Computed values

Crystal, Theory, Remark, Work of separation per unit area [J/m^2]
P63/mmc La(0001) on P63mc AlN(10-10), r2SCAN+rVV10, this method failed a lab check: work of separation, 2.41
Pm-3m NbIr3(110) on Pnma MoO3(100), r2SCAN+rVV10, this method failed a lab check: work of separation, 1.97